crystal; symmetry; method; remark; bulk modulus K [GPa]
Y2FeAl2Ga4; I4/mmm; r2SCAN; -; 86
Ti4Co3IrAs4; P-43m; PBEsol; -; 181
SrZrAs2O8; C2/m; PBEsol; -; 53
RbAgO2; Pmmm; r2SCAN; -; 51
Hf4Ir4Co2Ni2Al3Ga; Fmm2; MACE-MPA-0 (machine-learned potential); -; 197
In5Ga2As7; R3m; PBEsol; -; 58
Pd3In; Fmmm; PBEsol; -; 173
CdHgZn2Se4; Pm; r2SCAN; -; 56
La3GaO; P4/mmm; MACE-MPA-0 (machine-learned potential); doubtful: it relaxed to a cell whose proportions differ from the given one's by over 8%; 59
Zr2CoSi; Pmc21; PBEsol; -; 151
MgNi3; P-4m2; PET-OMat-S (machine-learned potential); -; 136
BeZn3Te3S; R3m; PBEsol; -; 58